Formula, Symmetry, Case, Theory, Remark, Result, measured
Sr₂MoWO₈, "I4̄, #82", -, DFT-HSE06, -, theoretical band-gap energy 5.43 eV, -
HgGa₂Se₂Te₂, "C2, #5", -, r2SCAN+rVV10, -, direction-averaged hole mass m_h (harmonic mean) 0.222 m0, -
wurtzite CdSe, -, "(0001) biaxial strain, ε = -1%", DFT-PBEsol, -, "lowest optical phonon frequency at Γ (imaginary shown as negative) 32.17 cm-1; orientation-averaged phonon thermal conductivity at 300 K 7.256 W/mK; 300 K lattice thermal conductivity (LTC) transverse to the c axis 6.742 W/mK; κ_ph ∥ c at 300 K 8.285 W/mK; isotopically pure lattice thermal conductivity κ_pure at 300 K, averaged over x, y and z 7.453 W/mK", "CdSe (hexagonal, P63mc): thermal conductivity 6.9 W/(m K) (single crystal, along c, undoped); unstrained CdSe (P63mc): thermal conductivity 0.063 W/(cm K), or 6.3 W/(m K) (300 K); unstrained CdSe (hexagonal, point group 6mm, P63mc): thermal conductivity 6.2 W/(m K) (single crystal, in the basal plane, 293 K)"
BiSb3Te6, Cm, -, DFT (LDA), doubtful: it includes the strain energy of another functional's geometry, ΔE_f -0.10 eV/atom, -
ScBiSe₃, "P2₁/m, #11", -, GLLB-SC, -, electron effective mass m* 0.72 m0, -
NiCu₂, "P3̄m1, #164", -, DFT-HSE06, -, theoretical band-gap energy 0.00 eV, -
Ca₂Al₂Se₅, "P3̄m1, #164", -, r2SCAN+D3(BJ), -, ΔE_f -1.54 eV/atom, -
RbCdP, "P6̄m2, #187", -, rSCAN, -, average volume per atom 30.2 Å³/atom, -
GaAl₆P₇, "R3m, #160", -, DFT-HSE06, -, theoretical lowest direct bandgap 3.113 eV; direction-averaged hole mass m_h (harmonic mean) 0.359 m0, -
CsRbS₂, "Pmc2₁, #26", -, DFT-PBEsol, -, direction-averaged hole mass m_h (harmonic mean) 0.932 m0, -
Zr3S2Se4, P-3m1, -, rVV10, -, theoretical lowest direct bandgap 0.639 eV, -
AuSnSb, F-43m, -, DFT-PBEsol, -, ΔE_f -0.07 eV/atom, -